First-principles data

compound  space group  functional  result
orthorhombic V₂O₅  Pmmn, #59  PBEsol+DMFT  maximum long-time d-shell magnetic moment in the paramagnetic phase 0.042 μB; maximum instantaneous local moment of a d shell 1.462 μB
V-W-Ta-Ru compound VWTaRu  F4̄3m, #216  PBEsol+DMFT  maximum long-time d-shell magnetic moment in the paramagnetic phase 0.194 μB; maximum instantaneous local moment of a d shell 1.856 μB; mass enhancement m*/m 1.147